Simulation summary

NbRuSi (I4mm) | DFT-PBEsol | density of states within about 0.2 eV of the Fermi energy 0.618 states/eV per atom | Fermi velocity averaged over the Fermi surface 3.832 10⁵ m/s | Voigt–Reuss–Hill shear modulus 106.8 GPa | E_Hill 278.3 GPa | elastic tensor component C11 423.9 GPa | elastic tensor component C12 123.2 GPa
Ca2Au (Cmce), -1% [100] uniaxial strain | DFT-r2SCAN | density of states within about 0.2 eV of the Fermi energy 0.746 states/eV per atom
BaCaAu2Bi2 (P-3m1), fixed BaCaAu2Sb2 cell | DFT-r2SCAN | density of states within about 0.2 eV of the Fermi energy 0.077 states/eV per atom
Sc2ZrZn (P4/mmm) | DFT (LDA) (remark: doubtful: the average over energy may be far from the value at the Fermi level itself, and can even change the other way) | density of states within about 0.2 eV of the Fermi energy 0.988 states/eV per atom
In4NSb3 (P3m1) | HSE12+SOC | density of states within about 0.2 eV of the Fermi energy 0.092 states/eV per atom
TaWSe2Te2 (P3m1) | MS-PBEl | density of states within about 0.2 eV of the Fermi energy 0.494 states/eV per atom
VRuSi (I4mm), fixed MoRuSi cell | TM | density of states within about 0.2 eV of the Fermi energy 0.802 states/eV per atom | Fermi velocity averaged over the Fermi surface 2.840 10⁵ m/s
TiNi4Cu (F-43m) | HISS (remark: doubtful) | density of states within about 0.2 eV of the Fermi energy 0.373 states/eV per atom
TaW2MoN4 (Pmm2) | DFT-HSE06 | density of states within about 0.2 eV of the Fermi energy 0.339 states/eV per atom
NiIn2 (P4/mmm) | WC | density of states within about 0.2 eV of the Fermi energy 0.530 states/eV per atom | Fermi velocity averaged over the Fermi surface 7.202 10⁵ m/s
AuCu (Pm-3m) | HSE12s | density of states within about 0.2 eV of the Fermi energy 0.227 states/eV per atom
CdZn2As2 (R-3m) | r2SCAN+rVV10+SOC | density of states within about 0.2 eV of the Fermi energy 0.204 states/eV per atom
PbGe (Cm) | DFT-HSE06 | density of states within about 0.2 eV of the Fermi energy 0.217 states/eV per atom
Nb3CrC4 (Pm-3m) | LDA (VWN) | density of states within about 0.2 eV of the Fermi energy 0.421 states/eV per atom | spin polarization near EF 12.12 % | largest local spin magnetic moment μ_spin 1.854 μB
Ru2Cu (R32) | DFT-PBEsol | density of states within about 0.2 eV of the Fermi energy 1.280 states/eV per atom | isotropically averaged Drude plasma energy 3.042 eV | Drude ħω_p (ab-plane component) 3.112 eV | unscreened plasma frequency along c 2.896 eV | orientationally averaged ρλ figure of merit 10.33 10⁻¹⁶ Ω m² | (ρλ)_ab 10.82 10⁻¹⁶ Ω m²
MnP-type NiGe, -2% [001] uniaxial strain | DFT-PBEsol | density of states within about 0.2 eV of the Fermi energy 0.278 states/eV per atom | energy relative to the unstrained structure 1.887 meV per atom | tension-positive uniaxial stress -2.375 GPa
Y2C electride (R-3m), (0001)-plane biaxial strain: +1.6%, cell clamped out of plane | DFT-PBEsol | density of states within about 0.2 eV of the Fermi energy 0.971 states/eV per atom | Fermi velocity averaged over the Fermi surface 2.133 10⁵ m/s | energy relative to the unstrained structure 6.883 meV per atom | ⟨σ∥⟩ (tension positive) 2.964 GPa
Ba2N2F (C2/c), (001)-plane biaxial strain: +2%, cell clamped out of plane | r2SCAN+SOC | density of states within about 0.2 eV of the Fermi energy 0.388 states/eV per atom
SrPtGe3 (I4mm), +3.6% strain along [001], no Poisson relaxation | r2SCAN+SOC | density of states within about 0.2 eV of the Fermi energy 0.304 states/eV per atom | energy relative to the unstrained structure 10.91 meV per atom | tension-positive uniaxial stress 4.610 GPa
IrPtCu6 (P4/mmm) | r2SCAN+SOC | density of states within about 0.2 eV of the Fermi energy 0.631 states/eV per atom
AlScGa (P63/mmc), on the lattice of MgScGa | N12 | density of states within about 0.2 eV of the Fermi energy 0.722 states/eV per atom
TaNi6Cd (P4/mmm) | PBEsol+SOC | density of states within about 0.2 eV of the Fermi energy 0.871 states/eV per atom
Cu2HgPbS2Te2 (Fmm2) | MS-PBEl | density of states within about 0.2 eV of the Fermi energy 0.369 states/eV per atom
Ru3PtAl4 (Pmmm) | DFT-PBEsol | density of states within about 0.2 eV of the Fermi energy 0.548 states/eV per atom | Voigt–Reuss–Hill shear modulus 114.4 GPa | E_Hill 292.1 GPa | Voigt-Reuss-Hill Poisson ratio ν_VRH 0.277 | isotropic aggregate VP 6.270 km s⁻¹ | transverse acoustic velocity vT in polycrystalline form 3.483 km s⁻¹